Calculations on Nd-substituted Pbca ZrO2 (antipolar orthorhombic), Nd/(all cations) = 6.25%, compensating O vacancy site fraction = 1.56% (clamped to the polar phase's (001) plane at +2% biaxial strain, in its own lowest orientation, one quasi-random Zr30Nd2O63 cell) with DFT (r2SCAN) (remark: not checked against measurements) yield an energy relative to the polar Pca21 film of -8.5 meV per formula unit.

Calculations on Sc-substituted Pbca HfO2 (antipolar orthorhombic), Sc/(all cations) = 6.25%, compensating O vacancy site fraction = 1.56% (clamped to the polar phase's (111) plane at +2% biaxial strain, in its own lowest orientation, one quasi-random Hf30Sc2O63 cell) with DFT-LDA (remark: not checked against measurements) yield an energy relative to the polar Pca21 film of -2.4 meV per formula unit.